compound, space group, case, method, remark, substitution energy [eV]
LuCuIn, "P31m, no. 157", "Zr_Lu, site fraction 1/9", r2SCAN-L, doubtful: it includes the strain energy of another functional's geometry, 0.50
ZrNbO₄F, "P222₁, no. 17", "S_O (next to 1 Nb), site fraction 1/16", optPBE-vdW, doubtful: it includes the strain energy of another functional's geometry, 3.50
Ba8Pd3Cu, R-3m, "Li substituting for Pd, 1 in 6", r2SCAN, -, 2.08
Pt3In2, P63/mmc, "Pd substituting for Pt, 1 in 24", OFR2, doubtful: it includes the strain energy of another functional's geometry, -0.05
Mg₂MnCl₆, -, "O_Cl (next to 1 Mg and 2 Mn) in a sheet, site fraction 1/18", HSE06, doubtful: it includes the strain energy of another functional's geometry, 1.09
CuHg₂BSe₄, "I4̄, no. 82", "Zn_Cu, site fraction 1/5", BEEF-vdW, -, -0.49
In₃Ga₂N₅, "Imm2, no. 44", "O_N (site 3 of 3), site fraction 1/15", r2SCAN+rVV10, -, -2.06
TiNiSnS₃, -, "Bi_Sn in a sheet, site fraction 1/6", r2SCAN, -, -0.05